Simulation summary

Crystal  Space group  Functional  Net moment [μB/atom]
BaLaF4  P4/mmm  DFT (r2SCAN)  0.1
Lu2TiAl3  No. 166  DFT (r2SCAN)  0.0